Calculated properties

Within PET-MAD-S 1.6 (machine-learned potential), Ca2Sn (P63/mmc, No. 194) is found to have an average volume per atom of 29.9 A^3/atom.